r2SCAN+D3(BJ) run on cytosine monohydrate (C₄H₇N₃O₂) finished: hole conductivity effective mass (directional harmonic mean) = 4.496 m_e
TASK run on C6H4BCl3N2Se (space group C2/m) (remark: doubtful) finished: hole conductivity effective mass (directional harmonic mean) = 2.740 m_e